amorphous MgSiO3, reaction Mg-O + HCl → Mg-Cl + H-O of one molecule with one Mg-O bond, at one 2.35 Å bond picked as typical, with the attacked Mg bonded to 6 O, and the leaving O to 1 Si and 3 Mg at angles of 79°, 113° and 126° to the bond, before the molecule comes by r2SCAN+rVV10 (remark: a learned potential made the glass) -> Bader atomic charge Q of the attacked magnesium centre 1.70 e, Bader charge q(O) of the leaving atom -1.65 e